First-principles data

Crystal  Space group  System  observed  Method  Remark  γ_surf [J/m^2]
Cs2PdC2  P-3m1  (11-20) surface, 8.6 Å film  -  PET-MAD-S 1.6 (machine-learned potential)  -  0.31
w-boron nitride (11-20)  -  11.5 Å thin film  -  PET-OMat-S (machine-learned potential)  -  2.26
ZnIr2Si2 (0001)  P-3m1  16.5 Å thin film  -  PET-MAD-S 1.6 (machine-learned potential)  -  1.56
ordered Ga0.2Al0.8As (1 0 0)  I-4  13.5 Å thin film  -  DFT-PBE  doubtful: it includes the strain energy of another functional's geometry  1.19
pyrite-type copper disulfide (0 0 1)  -  8.6 Å thin film  -  DFT-PBEsol  -  0.33
GaIn2As2Sb (0 1 0)  Imm2  6.5 Å thin film  -  SCAN  doubtful: it includes the strain energy of another functional's geometry  0.60
YSc2InN4  I4/mmm  (100) surface, 11.6 Å film  -  RPBE  doubtful: it includes the strain energy of another functional's geometry  0.75
body-centered cubic niobium (1 1 1)  -  6.6 Å thin film  Nb (Im-3m): mean surface energy 2.1 J/m² (high temperature, printed temperature unit doubtful)  ADP (force field)  -  2.04
PbAu2BaO4 (0 1 0)  C2/m  7.6 Å thin film  -  MACE-MPA-0 (machine-learned potential)  -  0.34
NbSiC2 (11-20)  P6_3mc  4.8 Å thin film  -  PET-OMAD-S (machine-learned potential)  -  1.86
GaBSb2 (11-20)  R3m  8.0 Å thin film  -  PET-OMAD-S (machine-learned potential)  -  0.52
NiAs-type nickel bismuthide (10-10)  -  7.1 Å thin film  -  DFT-PBEsol  -  0.89
Mo5As4 (1 1 0)  I4/m  20.3 Å thin film  -  DFT-r2SCAN  doubtful: it includes the strain energy of another functional's geometry  1.06
CdPb4Te5 (1 1 0)  I4/m  14.2 Å thin film  -  PET-OMAD-S (machine-learned potential)  -  0.30
CsCl-type ruthenium monosilicide (1 1 0)  Pm-3m  12.4 Å thin film  -  DFT-PBEsol  -  1.87
HfN  P63mc  (11-20) surface, 5.2 Å film  -  rev-vdW-DF2  -  1.44